Crystal & Symmetry & System & Theory & Remark & Result \\
\hline
Rh dissolved interstitially in a-Si:H with 10% H & - & charge -1, Fermi level at mid-gap, mean over cells' lowest sites & HSE06 on r2SCAN geometries & not checked against measurements; a learned potential made the glass; the glass settled further in some cells & solution energy (against a free Rh atom) -6.17 eV \\
TaN & P-6m2 & Pt at an interstitial site & RPBE on r2SCAN geometries & not checked against measurements; it pushes an atom of N off its site & solution energy (against bulk Pt) 11.27 eV \\
TiSi2 & Fddd & I trapped at a vacancy of Ti, I next to 4 Ti and 10 Si, one Si atom moved from its own site to a site of Ti, including the vacancy's formation, I taken from I2 gas, removed Ti referred to the pure element & PBEsol on rescaled r2SCAN geometries & not checked against measurements & solution energy (without zero-point energy) 5.82 eV; solution energy (with zero-point energy from r2SCAN) 5.84 eV \\
Os & P6_3/mmc & substitutional Ca impurity & optB86b-vdW on r2SCAN geometries & not checked against measurements & solution energy (against bulk Ca) 2.98 eV \\
RhSi & Pnma & Ga-on-Si substitution, rich limits set by the pure elements or spontaneous vacancies, ignoring other compounds & PBEsol on r2SCAN geometries & not checked against measurements & solution energy (Rh-rich, Ga from bulk Ga) -1.04 eV; solution energy (Si-rich, Ga from bulk Ga) 0.73 eV \\
an extra La atom in amorphous SiO2 of low density & - & charge 0, mean over cells' lowest sites & HSE06 on r2SCAN geometries & not checked against measurements; the glass is a bond-switching model & solution energy (against a free La atom) -3.27 eV \\
Nb2N & P-31m & Ga at an interstitial site & r2SCAN & not checked against measurements; it pushes an atom of N off its site & solution energy (against bulk Ga) 4.32 eV \\
Ni3Si & Pm-3m & Au-on-Ni substitution & PBEsol on r2SCAN geometries & not checked against measurements & solution energy (against bulk Au and bulk Ni) 1.37 eV \\
Ta2N & P-31m & bound Ar–vacancy pair, with the vacancy on the Ta site,, Ar next to 4 N and 5 Ta, including the vacancy's formation, Ar taken from Ar gas, removed Ta referred to the pure element & r2SCAN & not checked against measurements & solution energy (without zero-point energy) 7.90 eV; solution energy (with zero-point energy) 7.95 eV \\
Pd2Si & P-62m & Al at an interstitial site & optB86b-vdW on r2SCAN geometries & not checked against measurements & solution energy (against bulk Al) -0.63 eV \\
Ni2Si & Pnma & Nb at an interstitial site & PBEsol on r2SCAN geometries & not checked against measurements; the whole cell distorts, so it may depend on the cell's size; it pushes an atom of Ni off its site & solution energy (against bulk Nb) 3.88 eV \\
interstitial Ag in amorphous Ta2O5 & - & charge -1, Fermi level at mid-gap, mean over cells' lowest sites & PBEsol on r2SCAN geometries & not checked against measurements; a learned potential made the glass; the glass settled further in some cells; charge or spin leaves the guest in some cells & solution energy (against bulk Ag) 3.38 eV; solution energy (against a free Ag atom) 0.29 eV \\
an extra W atom in amorphous Si3N4 & - & charge +4, Fermi level at mid-gap, mean over cells' lowest sites & r2SCAN & not checked against measurements; a learned potential made the glass; the guest binds to a flaw of the glass in some cells; the glass settled further in some cells & solution energy (against bulk W) 6.85 eV; solution energy (against a free W atom) -1.08 eV \\
ordinary-density a-SiO2 constructed with a bond-switching algorithm & - & one Xe atom, at one cell's lowest site, centred 3.67 Å from the nearest atom of the undisturbed glass, closest contact Xe to O 3.69 Å & r2SCAN+rVV10 & not checked against measurements; the glass is a bond-switching model & solution energy (from the free gas, negative if bound) -0.39 eV; zero-point correction to the solution energy 0.00 eV \\
TiSi & Pnma & Ru at an interstitial site & optB86b-vdW on r2SCAN geometries & not checked against measurements & solution energy (against bulk Ru) 3.41 eV \\
vitreous GeSe2 & - & one N2 molecule, at one cell's lowest site, centred 3.28 Å from the nearest atom of the undisturbed glass, closest contact N to Se 3.33 Å & PBE0-D3(BJ) on r2SCAN+rVV10 geometries & not checked against measurements; a learned potential made the glass & solution energy (from the free gas, negative if bound) -0.17 eV \\
interstitial K in amorphous Ni55W45 & - & relaxed from the largest voids, mean over sites & r2SCAN & not checked against measurements; a learned potential made the glass & solution energy (against bulk K) 5.51 eV \\
RhAl & Pm-3m & Zn-on-Rh substitution, rich limits set by the pure elements or spontaneous vacancies, ignoring other compounds & RPBE on r2SCAN geometries & not checked against measurements & solution energy (Rh-rich, Zn from bulk Zn) 2.42 eV; solution energy (Al-rich, Zn from bulk Zn) 0.84 eV \\
MoSi2 & I4/mmm & Mg-on-Si substitution & PBEsol on r2SCAN geometries & not checked against measurements; may not be converged with the cell's size & solution energy (against bulk Mg and bulk Si) 1.52 eV \\
HfB2 & P6/mmm & Mn-on-Hf substitution & PBEsol on r2SCAN geometries & not checked against measurements; may not be converged with the cell's size & solution energy (against bulk Mn and bulk Hf) 3.53 eV \\
Mo3Al & Pm-3n & Re-on-Mo substitution & optB86b-vdW on r2SCAN geometries & not checked against measurements & solution energy (against bulk Re and bulk Mo) 0.09 eV \\
TiTaN2 & I4_1/amd & Na-on-Ti substitution, an ordered alloy & r2SCAN & not checked against measurements & solution energy (against bulk Na and bulk Ti) 1.55 eV \\
interstitial Ir in amorphous Ga2O3 & - & charge -1, Fermi level at mid-gap, mean over cells' lowest sites & DD-PBE0 on r2SCAN geometries & not checked against measurements; a learned potential made the glass; charge or spin leaves the guest in some cells; an electronic state is unsure; this method may prefer other sites & solution energy (against a free Ir atom) -1.42 eV \\
IrSi & Pnma & W at an interstitial site & optB86b-vdW on r2SCAN geometries & not checked against measurements & solution energy (against bulk W) 3.24 eV \\
TiAlN2 & I4_1/amd & Cr-on-Al substitution, an ordered alloy & PBEsol on r2SCAN geometries & not checked against measurements & solution energy (against bulk Cr and bulk Al) 0.87 eV \\
interstitial Hf in amorphous W39Si23N38 & - & relaxed from the largest voids, mean over sites & r2SCAN & not checked against measurements; a learned potential made the glass; the glass settled further at some sites; an estimate, as the glass settled further at some sites & solution energy (against bulk Hf) -2.05 eV \\
interstitial Ir in amorphous GeSe & - & charge +2, Fermi level at mid-gap, mean over cells' lowest sites & PBEsol on r2SCAN geometries & not checked against measurements; a learned potential made the glass; charge or spin leaves the guest in some cells & solution energy (against bulk Ir) -0.18 eV; solution energy (against a free Ir atom) -8.56 eV \\
RuO2 & P42/mnm & Ar trapped at a vacancy of Ru, Ar next to 6 O, including the vacancy's formation, Ar taken from Ar gas, removed Ru referred to the pure element & r2SCAN+rVV10 on rescaled r2SCAN geometries & not checked against measurements; run without spin, though r2SCAN would give the crystal moments & solution energy (without zero-point energy) 7.40 eV; solution energy (with zero-point energy from r2SCAN) 7.45 eV \\
ScAl & Pm-3m & W-on-Al substitution, rich limits set by the pure elements or spontaneous vacancies, ignoring other compounds & optB86b-vdW on r2SCAN geometries & not checked against measurements & solution energy (Sc-rich, W from bulk W) -0.38 eV; solution energy (Al-rich, W from bulk W) 0.57 eV \\
V2AlC & P6_3/mmc & K-on-vanadium substitution & RPBE on r2SCAN geometries & not checked against measurements & solution energy (against bulk K and bulk V) 7.52 eV \\
RuSi & Pm-3m & Nb at an interstitial site & PBEsol on r2SCAN geometries & not checked against measurements; it pushes an atom of Si off its site & solution energy (against bulk Nb) 7.10 eV \\
vitreous Y2O3 & - & one N2 molecule, at one cell's lowest site, centred 1.04 Å from the nearest atom of the undisturbed glass, closest contact N to Y 2.46 Å & r2SCAN+rVV10 & not checked against measurements; a learned potential made the glass; bonds of the glass change & solution energy (from the free gas, negative if bound) 0.27 eV; zero-point correction to the solution energy 0.07 eV \\